Computed values

| Crystal | Symmetry | Method | Permittivity at 633 nm (ε1) | Permittivity at 633 nm (ε2) |
|---|---|---|---|---|
| La2Sn5 | Cmmm | r²SCAN | -9.9 | 23 |
| Au4BiSb | #216 | r²SCAN | 6.2 | 21 |
| Mg2Rh3Te | P-3m1 | r²SCAN | 1.6 | 19 |
| TiPt5Ga | P4/mmm | r²SCAN | 16 | 39 |